Simulation summary

monoclinic PtSe2O5 [C2/c], T = 600 K
functional: r2SCAN+rVV10
lattice thermal conductivity: 1.8 W/(m K)
isotopically pure lattice thermal conductivity: 1.8 W/(m K)
lattice thermal conductivity in 100 nm grains: 1.6 W/(m K)
lattice thermal diffusivity: 0.68 mm²/s
isochoric heat capacity: 2.64 MJ/(m³ K)
heat capacity weighted anharmonic linewidth percent of frequency: 3.9